First-principles data

reaction Ru(acac)2(CO)2* → Ru(acac)(CO)2* + acac* on Al-terminated RuAl(100) precovered with 1.9 acac per nm², 1.61 nm² cell, acac: acetylacetonate by rev-vdW-DF2 (remark: this method missed its lab check on clean surfaces' barriers; an adsorbed state may be short-lived; the barrier may be far too high, as the path may not begin at the reactant's lowest pose) => transition-state energy relative to the adsorbed reactant 1.50 eV